DFT results

## hexagonal Hg3Ce (P63/mmc)
DFT-r2SCAN results
E_f: -0.4 eV/atom

## triclinic MgCr2O10P2 (P-1)
r2SCAN+U results
E_f: -2.4 eV/atom

## orthorhombic C7H3N3O4 (Pbcn)
r2SCAN+rVV10 results
E_f: 0.0 eV/atom

## triclinic C8H6ClI (P1)
r2SCAN+rVV10 results
E_f: 0.0 eV/atom